Simulation summary

PBEsol gives OTi6 (space group P-31m, #162) (under uniaxial strain of +1% in the [11-20] direction) (remark: without LO-TO splitting) an ω_max(Γ) of 516 1/cm.